r2SCAN+rVV10//rev-vdW-DF2 gives CoCp(CO)2 adsorbed on Co/Si-terminated CoSi(100) precovered with 5.1 I per nm² (1.56 nm² cell) (remark: the same calculation in rev-vdW-DF2 missed its lab check on clean surfaces; the slab's lower magnetic state isn't used) a surface binding energy of the adsorbate, E_b (negative if bound) of -0.66 eV and a change in adsorption energy relative to the clean surface (positive = weaker binding) of 1.84 eV.
optB88-vdW//rev-vdW-DF2 gives Mo((CH3)3CN)2(N(CH3)2)2 adsorbed on Mo(110) precovered with 2.3 (CH3)3CN per nm² (cell cross-section 1.75 nm^2) (remark: the same calculation in rev-vdW-DF2 missed its lab check on clean surfaces) a surface binding energy of the adsorbate, E_b (negative if bound) of -1.96 eV.
optB88-vdW//rev-vdW-DF2 predicts that Ru(tmm)(CO)3 adsorbed on Ru(10-15) precovered with 8.9 CO per nm² (1.69 nm² cell, tmm: trimethylenemethane) (remark: the same calculation in rev-vdW-DF2 missed its lab check on clean surfaces; an adsorbed state may be short-lived) has a surface binding energy of the adsorbate, E_b (negative if bound) of -2.52 eV.
optB88-vdW//rev-vdW-DF2 predicts that adsorbed atomic I on Si-terminated TaSi₂(101̄2) precovered with 7.9 × 10¹⁴ Br atoms/cm² (cell cross-section 1.53 nm^2) (remark: the same calculation in rev-vdW-DF2 missed its lab check on clean surfaces; the surface itself rearranges; the layer rearranges into a higher form than its reference, and a lower one may exist; an adsorbed state may be short-lived; the layer has a lower arrangement that the search missed; may include a further rebuilding of the surface) has a surface binding energy of the adsorbate, E_b (negative if bound) of -1.71 eV and a change in adsorption energy relative to the clean surface (positive = weaker binding) of 1.04 eV.
r2SCAN+rVV10//rev-vdW-DF2 predicts that SiHCl3 adsorbed on Si-terminated PtSi(011) (axes b < a < c) precovered with 3.8 PF3 per nm² (cell cross-section 1.58 nm^2) (remark: the same calculation in rev-vdW-DF2 missed its lab check on clean surfaces; the layer has a lower arrangement that the search missed) has a surface binding energy of the adsorbate, E_b (negative if bound) of -0.47 eV and a change in adsorption energy relative to the clean surface (positive = weaker binding) of -0.05 eV.
optB88-vdW//rev-vdW-DF2 gives the SiClI₃ adsorbate on a Mo/Si-terminated (110) slab of tetragonal MoSi₂ (remark: the same calculation in rev-vdW-DF2 missed its lab check) a surface binding energy of the adsorbate, E_b (negative if bound) of -3.15 eV and a ΔE_f [HCl(g)/SiH₄(g)/HI(g)/H₂(g) reference] of -5.99 eV.
RPBE//rev-vdW-DF2 gives Al(CH₃)₂Cl on Al/Ni-terminated NiAl(110) with 3.2 preadsorbed CH₂CHCH₂ per nm² (cell cross-section 0.94 nm^2) (remark: the same calculation in rev-vdW-DF2 missed its lab check on clean surfaces) a surface binding energy of the adsorbate, E_b (negative if bound) of 0.52 eV and a change in adsorption energy relative to the clean surface (positive = weaker binding) of 0.77 eV.
RPBE//rev-vdW-DF2 gives CH3CH2I adsorbed on Rh(111) precovered with 5.0 I per nm² (1.01 nm² cell) (remark: the same calculation in rev-vdW-DF2 missed its lab check on clean surfaces) a surface binding energy of the adsorbate, E_b (negative if bound) of 0.56 eV and a change in adsorption energy relative to the clean surface (positive = weaker binding) of 0.87 eV.